Computed values

crystal  space group  case  theory  remark  result
Cu$_{15}$Co  P-6m2, hexagonal  -  DFT (LDA)  doubtful  magnetization M 0.00 μ_B/atom
CoNaRb$_2$H$_6$  P-3m1, trigonal  sheared by +3.6% between the [0001] and [1-100] axes  DFT (r2SCAN)  -  median ħω of optical transitions 6.837 eV; strain-induced change in total energy 0.320 meV atom⁻¹; shearing stress (τ) 0.159 GPa
ordered Hf$_{0.25}$Zr$_{0.75}$Si$_2$  Cm, monoclinic  ordered variant in Imm2  r2SCAN+D3(BJ)-ATM  doubtful: it includes the strain energy of another functional's geometry  energy relative to the Cm ordering -0.063 meV atom⁻¹
RuNiCu9Al  P3m1  -  rev-vdW-DF2  -  density of electronic states g(E) within roughly 0.4 eV on either side of the Fermi level 0.616 states/eV per atom
NaClF$_6$  R-3, rhombohedral  -  DFT-PBEsol  -  energy at which optical absorption first reaches 10 per micrometre 2.966 eV; reflectance R at λ = 589 nm 14.32 %; refractive index at 589 nm 2.218; extinction coefficient at 589 nm 0.000
HfBi  P63/mmc  -  PET-OMAD-S (machine-learned potential)  without LO-TO splitting  top zone-centre optical mode 155 cm^-1
GaAu$_2$  Fm-3m, cubic  -  hybrid DFT (HSE06)  -  formation energy from the elements -0.08 eV atom⁻¹
Cu$_5$Ir  Cmmm, orthorhombic  -  SevenNet-0 (machine-learned potential)  -  compression modulus 158 GPa
Ti$_2$NaO$_4$  Fd-3m, cubic  -  AM05  doubtful: it includes the strain energy of another functional's geometry  relative total energy (Pnma phase taken as zero) 8.82 meV atom⁻¹
NiSr$_2$O$_3$I  P4/nmm, tetragonal  -  PET-OMat-S (machine-learned potential)  without LO-TO splitting  top zone-centre optical mode 509 cm^-1
C8H12N4  P-1  at 0.5 GPa  DD-r2SCANH  -  computed minimum direct band gap 7.379 eV
V$_2$WTiC$_4$  C2/m, monoclinic  -  DFT-PBEsol  -  softest optical mode frequency at q = 0 (negative if unstable) 85.38 cm^-1